L12 TaRh3 / rVV10 / formation enthalpy -0.6 eV atom⁻¹
klockmannite copper monoselenide (P63/mmc, #194) / PBE / formation enthalpy -0.1 eV atom⁻¹; vs experiment: formation enthalpy = -39.5 kJ/mol (α, 298.15 K, direct synthesis calorimetry)
Ba2YInSe5 (Cmc21) / r2SCAN / formation enthalpy -1.9 eV atom⁻¹
Heusler Fe2MnSi / RPBE / formation enthalpy -0.3 eV atom⁻¹